When substitutional Zr_Hf defect at the (100) 180° domain wall of Pca2_1 HfO2 (tetragonal mode in phase across the wall, in-register polar layers, 0 charge state, defect position (0, 0, 0) in nonpolar parent cell units, one defect every 51 Å² of wall, non-crossing wall motion (O within its cation tetrahedron)) is calculated with LDA on r2SCAN+rVV10 geometries (remark: not checked against measurements; depends on the cell's width), the intrinsic domain-wall motion barrier (no defect) for the same wall area is 0.316 eV.
When substitutional Y_Zr defect at the (010) 180° domain wall of Pca2_1 ZrO2 (tetragonal mode in phase across the wall, in-register polar layers, -1 charge state, defect position (0, 0, 0) in nonpolar parent cell units, one defect every 54 Å² of wall, non-crossing wall motion (O within its cation tetrahedron)) is calculated with PBEsol on r2SCAN+rVV10 geometries (remark: not checked against measurements), the intrinsic domain-wall motion barrier (no defect) for the same wall area is 0.098 eV.
When La in place of Hf paired with a vacancy of O at the 180° domain wall on (010) in polar orthorhombic (Pca21) HfO2 (with the tetragonal pattern kept and the polar layers in register, charge +1, defect at (0, 0, 0) and (0.25, -0.25, -0.25) of the non-polar parent's cell, 3-fold O site, one defect per 53 Å² of wall, wall moving with oxygen staying in its cation tetrahedron) is calculated with r2SCAN+rVV10 (remark: not checked against measurements), the intrinsic domain-wall motion barrier (no defect) for the same wall area is 0.264 eV.
When (Al_Hf, V_O) defect pair at the 180° domain wall parallel to (010) in the polar orthorhombic Pca2₁ phase of HfO2 (no sign change of the tetragonal X2⁻ mode, polar layers in register, net charge +1, defect at fractional positions (0, 0, 0) and (-0.25, -0.25, -0.25) of the nonpolar parent, O site with CN = 3, wall area 53 Å² per defect, wall migration by the shift-inside path (O stays in its cation tetrahedron)) is calculated with PBEsol on r2SCAN+rVV10 geometries (remark: not checked against measurements), the intrinsic domain-wall motion barrier (no defect) for the same wall area is 0.234 eV.
We ran PBEsol on r2SCAN+rVV10 geometries on a vacancy of O at the 180° domain wall on (010) in polar orthorhombic (Pca21) Hf0.5Zr0.5O2 (with the tetragonal pattern kept and the polar layers in register, cations ordered in planes that alternate along c, at +1% biaxial strain across the polar axis, charge +2, defect at (0.25, 0.75, 0.25) of the non-polar parent's cell, 3-fold O site, one defect per 53 Å² of wall, wall moving with oxygen staying in its cation tetrahedron) (remark: not checked against measurements) and found that its intrinsic domain-wall motion barrier (no defect) for the same wall area is 0.179 eV.
We ran r2SCAN+rVV10 on substitutional Y_Hf defect at the (010) 180° domain wall of Pca2_1 HfO2 (with the tetragonal pattern reversed and the polar layers in register, which is locally Pbca, at +1% biaxial strain across the polar axis, charge -1, defect at (0, 0, 0) of the non-polar parent's cell, one defect per 53 Å² of wall, wall moving with oxygen crossing the cation plane) (remark: not checked against measurements) and found that its intrinsic domain-wall motion barrier (no defect) for the same wall area is 0.860 eV.
We ran r2SCAN on r2SCAN+rVV10 geometries on a N vacancy at the 180° domain wall on (21-30) in wurtzite AlN (IDB* domain wall, kink-to-kink distance 2½ cells, step carried by the kinks already present, charge state q = +1, planar defect density of 1 per 82 Å² of wall) (remark: not checked against measurements) and found that its intrinsic domain-wall motion barrier (no defect) for the same wall area is 1.027 eV.
We ran HSE06 on r2SCAN+rVV10 geometries on a lead vacancy located in the (100) 180° domain wall of tetragonal PbTiO3 (SrTiO3-clamped a and b axes, net charge -2 on the defect, crystal coordinates (0, 0, 0) in the non-polar parent cell, defect density on the wall 1 per 65 Å², wall moving as a whole flat front) (remark: not checked against measurements; may not be converged with the cell's length) and found that its intrinsic domain-wall motion barrier (no defect) for the same wall area is 0.402 eV.